First-principles data

1. BaBiCuTe3 (space group Cmcm), on the lattice of BaYCuTe3: B3PW91 strong-absorption edge at α = 10 × 10⁴ cm⁻¹ 2.659 eV, reflectance R at λ = 589 nm 33.43 %, real refractive index (589 nm) 3.741, extinction coefficient k at 589 nm 0.001, real refractive index (193 nm) 1.478, extinction coefficient k at 193 nm 2.126
2. C₁₂H₃₀I₄N₂ (space group C2/m), at 3 GPa: HLE17 me* 2.68 m_0